Calculated properties

Q: What does PET-MAD-S 1.6+D3(BJ) (machine-learned potential) give for CaMgPb2P4 in I-4?
A: The E$_{form}$ is -0.3 eV atom⁻¹.

Q: What does r²SCAN give for Mg$_{3}$S$_{2}$Se in Cm?
A: The E$_{form}$ is -1.6 eV atom⁻¹.

Task: estimate the GGA-PBEsol result for BeCu2GeO4 in I-4.
Answer: E$_{form}$ -1.4 eV atom⁻¹

Q: What does vdW-DF-C09 give for NiRu$_{2}$Hf$_{3}$ in I4/mmm (I4/mmm ordering, 56% unlike pairs) (remark: doubtful: it includes the strain energy of another functional's geometry)?
A: The E$_{form}$ is -0.6 eV atom⁻¹.

Q: What does r²SCAN give for Pb2GeHgTe4 in Cmmm?
A: The E$_{form}$ is -0.2 eV atom⁻¹.

Task: estimate the GGA-PBEsol result for Ni$_{8}$PtCo$_{2}$ in C2/m.
Answer: E$_{form}$ 0.0 eV atom⁻¹

Q: What does LDA give for LiAsO2 in P4/nmm (remark: doubtful: it includes the strain energy of another functional's geometry)?
A: The E$_{form}$ is -1.6 eV atom⁻¹.

Q: What does GGA-PBEsol give for GaInMg$_{5}$Ca in C2/c?
A: The E$_{form}$ is -0.2 eV atom⁻¹.

Task: estimate the HSE result for Ru$_{2}$TiTa in P4/mmm (remark: doubtful: it includes the strain energy of another functional's geometry).
Answer: E$_{form}$ -0.7 eV atom⁻¹

Task: estimate the r²SCAN result for Zn2SiS4 in I-42d.
Answer: E$_{form}$ -0.8 eV atom⁻¹

Task: estimate the GGA-PBEsol result for Ba2Pd3As3 in Immm.
Answer: E$_{form}$ -0.9 eV atom⁻¹

Task: estimate the r²SCAN result for SrBiSbB2O7 in R3.
Answer: E$_{form}$ -2.2 eV atom⁻¹